Computed values

- CaYAgZn [P4mm], (100) surface, ending in half a plane of AgZn over CaY: r2SCAN surface energy 1.1 J m⁻²
- Ca2AuSi2 [C2/m], (20-1) surface, ending in Si over Ca: r2SCAN surface energy 0.8 J m⁻²
- BaScPd2Ga2 [P-3m1], (10-10) surface, ending in PdGa over BaSc: r2SCAN surface energy 1.2 J m⁻²
- Cu2As [P4/nmm], (101) surface, ending in Cu over Cu and As: r2SCAN surface energy 0.7 J m⁻²